Formula; Symmetry; Case; Functional; Remark; Result
C₂Sr-II; C2/c, #15; -; DFT-LDA; -; calculated direct gap Eg,dir 2.224 eV
PtRh5; P-62m; -; DFT (PBEsol); -; B0 292 GPa
BAsO4; F-43m; on the lattice of BNbO4; r2SCAN meta-GGA; doubtful: two programs disagree under PBEsol; static dielectric constant 19.6
tetragonal Cu₂FeNi; I4̄m2, #119; -; DFT (PBEsol); -; total magnetic moment per atom 0.85 μB/atom